Simulation summary

At the PBEsol on HSE06 geometries level, Al on Hf's site next to N on O's site in monoclinic HfO2 (P21/c) (charge +1, spin 1/2, on the O site with 3 Hf at a mean 2.08 Å, about C1 symmetry, nucleus: Hf with 7 O at 2.03 to 2.27 Å, 4.38 Å from the atom with the most spin) (remark: this charge is never the stable one) shows a net spin within the atom's Voronoi cell of 0.003 electrons.